First-principles data

| Formula | Symmetry | System | Theory | Remark | Result |
|---|---|---|---|---|---|
| GeSn2Ti3Zr3 | No. 189 | - | r²SCAN-L | - | density of states within about 0.2 eV of the Fermi level 0.559 states/eV per atom |
| Ga4ScTa2 | No. 139 | - | r²SCAN+D3(BJ)-ATM | - | density of states within about 0.2 eV of the Fermi level 0.349 states/eV per atom |
| In5MgZr4 | No. 123 | - | HSE06 | - | density of states within about 0.2 eV of the Fermi level 0.437 states/eV per atom |
| Al3NbRu2 | No. 123 | +2.25% [001]/[100] shear strain | WC | - | density of states within about 0.2 eV of the Fermi level 0.741 states/eV per atom; energy relative to the unstrained cell 2.748 meV/atom; shear stress 2.733 GPa |
| Mo2SnS6 | P-3m1 | - | rev-vdW-DF2 | - | density of states within about 0.2 eV of the Fermi level 0.285 states/eV per atom |
| rock salt plutonium monoantimonide | - | - | LDA | - | density of states within about 0.2 eV of the Fermi level 4.561 states/eV per atom; mean Fermi velocity 0.616 10⁵ m/s; spin polarisation near the Fermi level 97.51 %; shear modulus (Hill average) 35.49 GPa; Young's modulus (Hill average) 90.91 GPa; elastic constant C11 198.7 GPa |
| BrCl5Cs2V | No. 107 | - | r2SCAN | doubtful: the average over energy may be far from the value at the Fermi level itself, and can even change the other way | density of states within about 0.2 eV of the Fermi level 0.574 states/eV per atom |
| Al2SeSi | No. 166 | - | PBEsol | - | density of states within about 0.2 eV of the Fermi level 0.316 states/eV per atom; mean Fermi velocity 8.939 10⁵ m/s |
| HfSTe | Aem2 | +2.25% shear strain between [001] and [010] | v2-sregTM | - | density of states within about 0.2 eV of the Fermi level 0.184 states/eV per atom |
| Ag2MgPd4Zn | No. 123 | - | optB86b-vdW | - | density of states within about 0.2 eV of the Fermi level 0.271 states/eV per atom |
| Pt2Si3 | P63/mmc | - | LDA (VWN) | - | density of states within about 0.2 eV of the Fermi level 0.304 states/eV per atom |
| GeSi5Sn4 | No. 160 | (10-10)-plane biaxial strain: +1%, cell clamped out of plane | PBEsol | - | density of states within about 0.2 eV of the Fermi level 0.027 states/eV per atom; energy relative to the unstrained cell 2.321 meV/atom; mean in-plane stress, positive in tension 1.492 GPa |
| GeMg3Sc2 | No. 6 | fixed Sc2Pb3Ge cell | HSE06 | - | density of states within about 0.2 eV of the Fermi level 0.374 states/eV per atom |
| NbSbTi2 | No. 40 | - | PBEsol | - | density of states within about 0.2 eV of the Fermi level 1.411 states/eV per atom |
| Nb5Fe4Au | P4/mmm | - | r2SCAN | - | density of states within about 0.2 eV of the Fermi level 0.862 states/eV per atom; spin polarisation near the Fermi level 32.52 %; largest spin moment on one atom 1.923 μB |
| RhAuCu4 | Pmmm | +3% biaxial strain in the (001) plane | r2SCAN | - | density of states within about 0.2 eV of the Fermi level 0.687 states/eV per atom; mean in-plane stress, positive in tension 4.269 GPa |
| Mn5WZr4 | No. 123 | - | rev-vdW-DF2 | - | density of states within about 0.2 eV of the Fermi level 0.908 states/eV per atom; spin polarisation near the Fermi level -29.93 %; largest spin moment on one atom 0.772 μB |
| InN2PbTi4 | No. 187 | (0001)-plane biaxial strain: -3.6%, cell clamped out of plane | PBEsol | - | density of states within about 0.2 eV of the Fermi level 0.603 states/eV per atom; energy relative to the unstrained cell 36.54 meV/atom; mean in-plane stress, positive in tension -11.21 GPa |
| Pt8TaZr | No. 65 | - | WC | - | density of states within about 0.2 eV of the Fermi level 1.027 states/eV per atom |
| Ga2Ti | No. 65 | - | AM05 | - | density of states within about 0.2 eV of the Fermi level 0.399 states/eV per atom |
| MoW6 | No. 12 | at 6 gigapascals | r2SCAN | - | density of states within about 0.2 eV of the Fermi level 0.418 states/eV per atom |
| HfNi7 | No. 187 | - | LDA (VWN) | - | density of states within about 0.2 eV of the Fermi level 1.782 states/eV per atom; spin polarisation near the Fermi level -20.18 %; largest spin moment on one atom 0.176 μB |
| RuNi2Pt2Pd | P4/mmm | +1% biaxial strain in the (001) plane | LDA | - | density of states within about 0.2 eV of the Fermi level 1.612 states/eV per atom; spin polarisation near the Fermi level -31.63 %; largest spin moment on one atom 0.443 μB |
| AlAsBiGa | No. 31 | - | SCAN | - | density of states within about 0.2 eV of the Fermi level 0.025 states/eV per atom |